MnFe3Co4Ni8 in Pmm2, substitutional Al on the Ni site (site 6 of 8), 12.5% Al substitution by PBEsol+DMFT → largest local d moment surviving at long times in the paramagnet 3.348 μB, maximum instantaneous local moment of a d shell 3.549 μB
PdSnS4 in P2/m, freestanding sheet, thickness 1 layer by PBEsol+DMFT → largest local d moment surviving at long times in the paramagnet 0.020 μB, maximum instantaneous local moment of a d shell 0.989 μB